PBEsol ΔSCF on r2SCAN geometries predicts that a defect pair of Bi at a substitutional site and interstitial Si in Si (charge +1, atom: Si with 6 Si at 2.44 to 3.01 Å and 1 Bi at 2.62 Å, part of the defect) (remark: such values missed their lab check; one k-point can split like atoms by about 0.3 eV; the frozen core may make Si's shifts 10 to 20% too large) has a core-level Si 2p binding-energy shift (relative to the perfect crystal) of 0.67 eV.
DFT-r2SCAN gives an In atom (neighbours O at 2.04, 2.04, 2.12 and 2.15 Å; nearest metal Ga at 2.94 Å; 2.48 Å from the defect) at an O vacancy (charge +2; the missing O was bonded to 2 In and 2 Zn; nearest metals Zn at 2.0 Å, In at 2.2 Å, In at 2.5 Å, Zn at 2.6 Å and Ga at 3.1 Å) in a-InGaZnO4 (remark: not checked against measurements; a learned potential made the glass; includes a lasting rearrangement of the glass; without the cell's charged background, about 0.2 eV higher per unit of positive charge; with the core hole its sign may differ) an initial-state In 1s binding-energy shift (relative to its element's mean in the defect-free film) of 0.92 eV and an initial-state In 1s binding-energy shift (relative to the same atom without the defect) of 0.83 eV.
r2SCAN+rVV10 predicts that the reaction N-H* + SiMe3(NEt2) → N-SiMe3* + HNEt2 (SiMe3(NEt2) = (diethylamino)trimethylsilane) on amorphous Si3N4 with 4.3 NH2 and 4.3 NH per nm² (1.16 nm² cell) (remark: its edge-sharing tetrahedra may be unusually reactive; one patch of a glass that a learned potential made; the slab has a lower form) has a length of the new Si-N bond in the product of 1.75 Å.
r2SCAN+rVV10 predicts that the reaction C5H7O2* + H2O → Hacac + OH* at a full inhibitor layer of acetylacetone (enol) (bound by Hacac → C5H7O2* + ½ H2; 2.5 per nm²) on bare Ru(0001) surface (in-plane cell area 1.57 nm²) has a H-C distance at the transition state (a bond that the reaction forms) of 1.41 Å, a O-H distance at the transition state (a bond that the reaction breaks) of 1.18 Å, a C-Ru distance at the transition state (a bond that the reaction breaks, shortest of 4) of 2.11 Å, a C-Ru distance at the transition state (a bond that the reaction breaks, longest of 4) of 3.66 Å, a O-Ru distance at the transition state (a bond that the reaction breaks, shorter of two) of 2.20 Å and a O-Ru distance at the transition state (a bond that the reaction breaks, longer of two) of 2.24 Å.
RPBE//r2SCAN+rVV10 predicts that the etch reaction AlF3(s) + PMe3(g) → AlF3(PMe3)(g) of bulk AlF3 (R-3c) (remark: only r2SCAN+rVV10 has a lab check's verdict) has an overall reaction energy per atom removed of 0.50 eV.
r2SCAN + T-matrix and Boltzmann transport gives a P interstitial in 3C-SiC (F-43m, no. 216) (1×10²⁰ cm⁻³ of defects in the +5 charge state, neglecting phonon-carrier scattering) (remark: this method missed its lab check on dopants that give free carriers; the defect's scattering is probably a little low; may not be converged in the phonon mesh) a lattice thermal conductivity at 300 K (free paths limited by boundaries to 20 nm) of 25.7 W/(m K), a lattice thermal conductivity at 300 K (free paths limited by boundaries to 100 nm) of 54.9 W/(m K) and a lattice thermal conductivity at 300 K (free paths limited by boundaries to 1000 nm) of 113 W/(m K).
r2SCAN+rVV10 predicts that the reaction HfBr4* → Hf vacancy + HfBr4(g) at a top Hf atom (originally bonded to 4 O and 3 Cl) on HfO2(-111) (monoclinic, chlorinated surface, 9.2 Cl/nm²) (1.31 nm² slab cell) (remark: not checked against measurements; includes the strain of a crowded layer; may include a rearrangement of the surface) has a desorption energy of the etch product of 1.54 eV.
rev-vdW-DF2//r2SCAN+rVV10 gives the etch step (*O)3Si(CH3) + HF(g) + NH3(g) → (*O)3SiF + CH4(g) + NH3(g) (HF replacing CH3, with NH3 as the proton's relay) on SiO2 (amorphous, Si-CH3 coverage 4.1 nm⁻²) (at the Si atom initially coordinated to three O at 1.62, 1.64 and 1.67 Å and one C at 1.85 Å, breaking the 1.85 Å bond, 1.45 nm² supercell) (remark: r2SCAN+rVV10 missed its lab check on barriers; a lower path may exist; may include the release of crowding strain; one patch of a glass that a learned potential made; one site of one small amorphous model) an activation barrier (from the adsorbed state) of 2.13 eV, a transition-state energy (relative to the separated reactants) of 1.05 eV and a reverse barrier (from the adsorbed products) of 3.03 eV.
LDA on r2SCAN+rVV10 geometries gives a slab model of the monoclinic ZrO2 (011) surface (P21/c, free-standing, 8 cation layers) (H2O coverage of 4 per 38 Å² on each side) (remark: the same calculation in r2SCAN+rVV10 missed its lab check) a surface energy (mean of both faces, relative to the crystal and free H2O at 0 K) of -0.98 J/m2 and an energy change from the bare film (per H2O taken up, negative if favorable) of -1.583 eV.
DFT-HSE06 gives a defect pair of Ge on the Al site and an O vacancy defect in sapphire (Al2O3) (most stable configuration of each charge state) (remark: not checked against measurements) a lowest principal value of the elastic dipole (positive if it expands the crystal) (charge +1, Fermi level at the valence band top) of -4.5 eV, a middle principal value of the elastic dipole (positive if it expands the crystal) (charge +1, Fermi level at the valence band top) of 2.7 eV and a highest principal value of the elastic dipole (positive if it expands the crystal) (charge +1, Fermi level at the valence band top) of 7.6 eV.
DFT-PBEsol predicts that interstitial C at the Σ7 (321)[-111] symmetric tilt grain boundary in CsCl-type RuAl (areal solute density 1/1.00 nm⁻²) (remark: not checked against measurements) has a segregation energy from an interstitial site in bulk RuAl (negative if bound) (most stable site) of -1.22 eV.
DFT-r2SCAN gives hydrogen interstitial (H_i) in a-In-Ga-Zn-O with In:Ga:Zn = 2:1:1 (defect charge -1, OH group bound through O to Ga, Zn and In at 1.91, 2.00 and 2.47 Å, respectively, next-nearest O at 2.07 Å from H) (remark: a learned potential made the glass; this method's wavenumbers just missed their lab check) a harmonic O-H stretch wavenumber of 3449 cm-1, a O-H bond length of 0.981 Å and a Bader charge of H of 0.58 e.
PBEsol + harmonic transition-state theory on rescaled r2SCAN geometries and vibrations gives migration of the O interstitial in cubic CoAl (Pm-3m, no. 221) (P_O2 = 1 bar, hypothetical dilute solution with compound formation suppressed) (remark: not checked against measurements; run without spin, though r2SCAN would give the crystal moments; the barrier differs much at the rougher settings that chose the path) a log10 of the permeability in atoms/(m s) (100 °C) of 13.5, a log10 of the permeability in atoms/(m s) (400 °C) of 15.4 and a log10 of the permeability in atoms/(m s) (800 °C) of 16.3.
DFT-r2SCAN gives near-interface Mg_In in an a-HfO2/a-In3GaZn2O8 stack (depth in a-In3GaZn2O8 = 3.2 Å, relative to interface 1) (remark: one site in one model; the glass itself may hold the carrier; the same calculation in HSE06 missed its lab check) a transition level above valence band of amorphous In3GaZn2O8 (+1/-1) of 0.14 eV.
DFT-r2SCAN predicts that Ge on the Zn site in ZnO (charge state +2) (remark: such values missed their lab check) has an initial-state O 1s binding-energy shift from the perfect crystal (mean over 4 atoms 1.8 Å from the defect's centre) of 2.00 eV and an initial-state O 1s binding-energy shift from the perfect crystal (one atom 3.2 Å from the defect's centre) of 0.90 eV.
PBEsol on r2SCAN geometries gives vacancy-mediated W diffusion in hexagonal TaN (P-6m2, no. 187) (substituting for Ta, as a complex with a vacant Ta site) (remark: not checked against measurements; activation energies built on it missed their lab check) a migration barrier (along [001]) of 3.87 eV, a upper bound on the migration barrier (in all three dimensions) of 4.19 eV and a top of the highest hop in which the guest moves (above the lowest guest-vacancy pair) of 1.95 eV.
harmonic transition-state theory on RPBE//rev-vdW-DF2 predicts that the reaction cyclo[CH2CH2CH2CH2CHCH]* → cyclo[CH2CH2CH2CHCHCH]* + H* on Si-terminated C49-TiSi2(021) (axes a < c < b) (remark: the surface itself rearranges) has a log10 of the backward rate constant in s⁻¹ (300 °C, per site at unit coverages) of 9.1.
r2SCAN+rVV10//rev-vdW-DF2 predicts that AlH2(CH3O)(a) → AlH2(a) + CH3O(a) at the Al-terminated Al3Ta(110) surface (remark: the same calculation in rev-vdW-DF2 missed its lab check; the top lies below the separated reactants or products) has an activation barrier from the adsorbed reactant of 0.53 eV and an energy of the transition state relative to the gas-phase reactant of -2.24 eV.
RPBE on rescaled r2SCAN geometries gives a free-standing (111) slab, 3.07 nm thick, of cubic Al3Sc (Pm-3m, no. 221) (slab of 13 atomic layers, ordered H adlayer (3.5 atoms/nm²) on the top surface) a density of states at the Fermi level (per atom of the conductor) of 0.339 states/(eV atom).
DFT-PBEsol gives an O interstitial in tetragonal W5Si3 (I4/mcm, no. 140) (remark: not checked against measurements) a formation energy relative to that of O's most stable site (extreme W-rich limit, where a native defect costs no energy) of 0.62 eV, a formation energy relative to that of O's most stable site (extreme Si-rich limit, where a native defect costs no energy) of 1.03 eV and a formation energy relative to that of O's most stable site (chemical potentials midway between their two extremes) of 0.64 eV.
r2SCAN+rVV10//rev-vdW-DF2 predicts that SiH2OH adsorbed on the Mo (110) facet (remark: the same calculation in rev-vdW-DF2 missed its lab check; some starts fell apart, so it may be short-lived) has a formation energy (against H2O(g), SiH4(g) and H2(g)) of -3.18 eV.
DD-r2SCAN + one-dimensional multiphonon theory with HSE06 coupling predicts that Na on the Ga site in GaN (total magnetic moment 1 μB for q = -1 and 0 μB for q = -2) (remark: from an extrapolated curve; other routes probably dominate; such values missed their lab check badly, and real capture can be far faster) has a direct multiphonon capture cross-section at 300 K (hole capture at charge -2) of 3.9e-17 cm².
PBEsol on HSE06 geometries gives a Ga vacancy defect in GaAs (charge 0, spin 3/2, about C3v symmetry, nucleus: As with 4 Ga at 2.45 to 2.47 Å, 7.96 Å from the atom with the most spin, mean of 3 alike) (remark: not a gapped ground state in this method) a quadrupole coupling eQVzz/h of ⁷⁵As of 8.45 MHz and a net spin on the atom (in its Voronoi cell) of 0.037 electrons.
r2SCAN + T-matrix and Boltzmann transport gives Cr on the B site in zinc-blende BP (charge state +1, 2 unpaired electrons, free-carrier scattering neglected, defect concentration 1 × 10²⁰ cm⁻³, T = 300 K, RTA) (remark: this method missed its lab check on dopants that give free carriers; leaves out scattering by the defect's spin or reorientation) a phonon frequency (below which 50% of the heat is carried) of 3.0 THz and a phonon mean free path (below which 50% of the heat is carried) of 440 nm.
DFT-HSE06 gives a-Al2O3/a-SiO2 interface with a nearby oxygen vacancy (layer: amorphous Al2O3, distance from interface 2: 5.4 Å, bonded atoms: 2 Al) (remark: one site in one model) a net spin moment (charge state 0) of 0.00 μB and a shortest distance across the vacancy, Al-Al (charge state 0) of 2.45 Å.
r2SCAN with semicore states predicts that an O atom (bonded to 1 Ga and 3 Zn at 1.86 to 2.15 Å) in amorphous phase of In-Ga-Zn-O with 2:1:2 cation stoichiometry (quenched sample no. 4, free of defects) (remark: such values missed their lab check; a learned potential made the glass) has a quadrupole coupling C_Q of ¹⁷O of 3.02 MHz.
ωB97M-V/SMD//B3LYP-D4 with no outer waters and a literature proton hydration energy predicts that the aqueous equilibrium [Ga(C2H6O7P2)(H2O)4]⁺ ⇌ [Ga(C2H6O7P2)(OH)(H2O)3] + H⁺ (ligand, in any protonation state: 1-hydroxyethane-1,1-diphosphonate) (remark: this method missed its lab check; the method's mean absolute error on like measurements is 4.1 log units) has a pKa at 25 °C of 0.5 and a standard Gibbs energy of reaction at 25 °C of 2.9 kJ/mol.
B2GP-PLYP-D3(BJ)//ωB97X-D3(BJ) predicts that the gas-phase dissociative ionization e⁻ + AlH3(NHMe2) → AlH2(NHMe2)⁺ + H + 2 e⁻ (remark: not checked against measurements) has a thermochemical threshold energy at 0 K of 8.90 eV.
LAK on r2SCAN geometries gives an O atom (bonded to 2 In and 1 Ga at 1.99 to 2.12 Å) in amorphous phase of In-Ga-Zn-O with 4:1:1 cation stoichiometry (quenched sample no. 1, free of defects) (remark: such values missed their lab check; a learned potential made the glass) a quadrupole coupling C_Q of ¹⁷O of 3.65 MHz.
DFT-r2SCAN gives Al on La's site in hexagonal La2O3 (P-3m1) (charge 0, C3 but nearly C3v symmetry) a mean distance from Al to 4 O neighbours (for the defect's Al) of 1.800 Å and a net spin moment of 0 μB.
LAK on r2SCAN geometries predicts that an O atom (bonded to 1 In, 1 Ga and 2 Zn; 3.85 Å from the defect) at interstitial H (charge -1; as H on metal; nearest metals In at 2.0 Å, In at 2.1 Å, In at 2.3 Å, Zn at 2.8 Å and Ga at 3.4 Å) in amorphous In-Ga-Zn oxide (In:Ga:Zn = 5:1:3) (remark: such values missed their lab check; a learned potential made the glass; usually not the lowest form at this charge) has a quadrupole coupling C_Q of ¹⁷O of 1.82 MHz.
PBEsol on HSE06 geometries predicts that B on the Ge site in quartz-type GeO2 (charge +1, spin 1, about C1 symmetry, nucleus: O with 2 Ge at 1.73 to 1.75 Å, 4.74 Å from the atom with the most spin) (remark: a lower, rearranged state exists) has an isotropic ¹⁷O hyperfine coupling a of 0.21 MHz, an axial ¹⁷O hyperfine coupling b (A∥ = a + 2b) of -3.31 MHz, a quadrupole coupling eQVzz/h of ¹⁷O of -7.72 MHz and a net spin on the atom (in its Voronoi cell) of 0.040 electrons.